Calculated properties

Crystal & Symmetry & Method & V/N [Å^3/atom] \\
\hline
CoGa₂ & Fddd, No. 70 & r2SCAN & 14.0 \\